[r²SCAN-D4//ωB97X-D3(BJ)] dipolar dissociation (DD) channel e⁻ + YCl2I → Cl⁻ + [YClI]⁺ + e⁻ (gas phase) (remark: not checked against measurements): thermochemical threshold Eth(0 K) = 8.23 eV
[B2GP-PLYP-D3(BJ)//ωB97X-D3(BJ)] reaction MoCl(OH)(g) + e⁻ → Mo(OH)⁻(g) + Cl(g) (remark: not checked against measurements): thermochemical threshold Eth(0 K) = 3.64 eV
[B2GP-PLYP-D3(BJ)//ωB97X-D3(BJ)] gas-phase dissociative electron attachment e⁻ + TaCl4(NHtBu) → TaCl3(NHtBu) + Cl⁻ (remark: not checked against measurements): thermochemical threshold Eth(0 K) = 0.33 eV
[r²SCAN-D4//ωB97X-D3(BJ)] the gas-phase dissociative electron attachment e⁻ + ZnMe(SiMe3) → ZnMe + SiMe3⁻ (remark: not checked against measurements): thermochemical threshold Eth(0 K) = 2.04 eV
[PBE0-D3(BJ)//ωB97X-D3(BJ)] gas-phase dissociative electron attachment e⁻ + Te(OH)(OMe) → Te(OMe)⁻ + OH (remark: not checked against measurements): thermochemical threshold Eth(0 K) = 0.93 eV
[PBE0-D3(BJ)//ωB97X-D3(BJ)] dissociative (e,2e) ionization of gas-phase RuH(CO) to CO⁺ and neutral RuH (remark: not checked against measurements): thermochemical threshold Eth(0 K) = 16.24 eV
[CCSD(T)//ωB97X-D3(BJ)] gas-phase electron-impact dissociative ionization e + BF2I → BFI⁺ + F + 2e (remark: not checked against measurements): thermochemical threshold Eth(0 K) = 14.49 eV
[B2GP-PLYP-D3(BJ)//ωB97X-D3(BJ)] dissociative electron ionisation of an isolated CF3CF=CH2 molecule into F⁺, neutral CF3CCH2 and 2 outgoing electrons, parent molecule: 2,3,3,3-tetrafluoropropene (remark: this method's mean absolute error is over its lab check's limit): thermochemical threshold Eth(0 K) = 22.58 eV
[CCSD(T)//ωB97X-D3(BJ)] the gas-phase dissociative electron attachment e⁻ + ZrMeCl → ZrCl⁻ + CH3 (remark: not checked against measurements; a ground state's spin is unsure): thermochemical threshold Eth(0 K) = 1.88 eV
[ωB97M-V//ωB97X-D3(BJ)] gas-phase dissociative ionization e⁻ + EtC≡CEt → CH3CHCCCH2CH3 + H⁺ + 2 e⁻, parent molecule: 3-hexyne: thermochemical threshold Eth(0 K) = 17.15 eV
[r²SCAN-D4//ωB97X-D3(BJ)] fragmentation of gaseous SiCl3(NiPr2) into SiCl3 and NiPr2⁻ upon electron capture (remark: not checked against measurements): thermochemical threshold Eth(0 K) = 3.04 eV
[ωB97M-V//ωB97X-D3(BJ)] gas-phase dissociative ionization e⁻ + ZnMe2(py) → ZnMe2⁺ + pyridine + 2 e⁻, py: pyridine (remark: not checked against measurements): thermochemical threshold Eth(0 K) = 9.41 eV
[B2GP-PLYP-D3(BJ)//ωB97X-D3(BJ)] polar dissociation of an isolated ScH2(NH2) molecule to ScH2⁺ and NH2⁻ by electron impact (remark: not checked against measurements; a ground state's spin is unsure): thermochemical threshold Eth(0 K) = 10.51 eV
[PBE0-D3(BJ)//ωB97X-D3(BJ)] gas-phase dissociative ionization e⁻ + MeNO2 → NO2⁺ + CH3 + 2 e⁻, parent molecule: nitromethane: thermochemical threshold Eth(0 K) = 12.15 eV
[PBE0-D3(BJ)//ωB97X-D3(BJ)] gas-phase dissociative electron attachment e⁻ + GaMe3(NCMe) → GaMe2(NCMe)⁻ (as loosely held pieces) + CH3, NCMe: acetonitrile (remark: not checked against measurements): thermochemical threshold Eth(0 K) = 2.20 eV
[B2GP-PLYP-D3(BJ)//ωB97X-D3(BJ)] gas-phase ion-pair formation e⁻ + Ga(tBu)3 → Ga(tBu)2⁻ + tBu⁺ + e⁻ (remark: not checked against measurements): thermochemical threshold Eth(0 K) = 8.15 eV
[r²SCAN-D4//ωB97X-D3(BJ)] the gas-phase ion-pair formation e⁻ + ScCl2(NEtMe) → ScCl(NEtMe)⁺ + Cl⁻ + e⁻ (remark: not checked against measurements): thermochemical threshold Eth(0 K) = 7.45 eV
[ωB97M-V//ωB97X-D3(BJ)] the gas-phase dissociative electron attachment e⁻ + SnH3Br → SnH3 + Br⁻ (remark: not checked against measurements): thermochemical threshold Eth(0 K) = 0.10 eV
[PBE0-D3(BJ)//ωB97X-D3(BJ)] gas-phase dissociative electron attachment e⁻ + GeH3(NHtBu) → GeH2(NHtBu)⁻ + H (remark: not checked against measurements): thermochemical threshold Eth(0 K) = 1.84 eV
[PBE0-D3(BJ)//ωB97X-D3(BJ)] electron-induced loss of a singly charged hydrogen cation from gas-phase Ru(O)H leaving neutral RuO and 2 free electrons (remark: not checked against measurements): thermochemical threshold Eth(0 K) = 16.32 eV
[CCSD(T)//ωB97X-D3(BJ)] gas-phase ion-pair formation e⁻ + SiCl2(PMe3) → SiCl2⁻ + PMe3⁺ + e⁻ (remark: not checked against measurements): thermochemical threshold Eth(0 K) = 7.74 eV
[r²SCAN-D4//ωB97X-D3(BJ)] gas-phase ion-pair formation e⁻ + SiH2(thf) → SiH(thf)⁺ + H⁻ + e⁻, thf: tetrahydrofuran (remark: not checked against measurements): thermochemical threshold Eth(0 K) = 8.32 eV
[r²SCAN-D4//ωB97X-D3(BJ)] the gas-phase dissociative ionization e⁻ + HfMeF3 → HfF3⁺ + CH3 + 2 e⁻ (remark: not checked against measurements): thermochemical threshold Eth(0 K) = 11.29 eV
[ωB97M-V//ωB97X-D3(BJ)] the gas-phase dissociative electron attachment e⁻ + Y(EtCp)2 → Y(EtCp) + EtCp⁻ (remark: not checked against measurements; a ground state's spin is unsure): thermochemical threshold Eth(0 K) = 2.40 eV
[B2GP-PLYP-D3(BJ)//ωB97X-D3(BJ)] the gas-phase dissociative electron attachment e⁻ + As(NH2) → As + NH2⁻ (remark: not checked against measurements; a ground state's spin is unsure): thermochemical threshold Eth(0 K) = 1.93 eV
[PBE0-D3(BJ)//ωB97X-D3(BJ)] gas-phase ion-pair formation e⁻ + Ge(O)Me → GeO⁻ + CH3⁺ + e⁻ (remark: not checked against measurements): thermochemical threshold Eth(0 K) = 10.34 eV
[B2GP-PLYP-D3(BJ)//ωB97X-D3(BJ)] the gas-phase dissociative ionization e⁻ + ZrCl(OH)3 → ZrCl(OH)2 + OH⁺ + 2 e⁻ (remark: not checked against measurements): thermochemical threshold Eth(0 K) = 18.34 eV
[B2GP-PLYP-D3(BJ)//ωB97X-D3(BJ)] gas-phase ion-pair formation e⁻ + SnMe3(CH2tBu) → SnMe3⁻ + CH2tBu⁺ (rearranged) + e⁻ (remark: not checked against measurements): thermochemical threshold Eth(0 K) = 7.77 eV
[PBE0-D3(BJ)//ωB97X-D3(BJ)] gas-phase dissociative electron attachment e⁻ + SiCpCl3 → SiCl3 + Cp⁻ (remark: not checked against measurements): thermochemical threshold Eth(0 K) = 1.33 eV
[r²SCAN-D4//ωB97X-D3(BJ)] fragmentation of gaseous CH3CO into CO and CH3⁻ upon electron capture, parent molecule: acetyl radical (remark: not checked against measurements): thermochemical threshold Eth(0 K) = 0.79 eV
[B2GP-PLYP-D3(BJ)//ωB97X-D3(BJ)] gas-phase dissociative ionization e⁻ + BuPO3H2 → CH3CHCH2CH2P(O)(OH)2⁺ (rearranged) + H + 2 e⁻, parent molecule: butylphosphonic acid (remark: not checked against measurements): thermochemical threshold Eth(0 K) = 9.72 eV
[B2GP-PLYP-D3(BJ)//ωB97X-D3(BJ)] electron-induced loss of a singly charged hydrogen cation from gas-phase PH2(SiH3) leaving neutral PH(SiH3) and 2 free electrons (remark: not checked against measurements): thermochemical threshold Eth(0 K) = 16.94 eV